{"compound": "Ag2NaLiZn2Se4", "space_group": "C222", "method": "HSE", "energy of formation [eV/atom]": -0.65}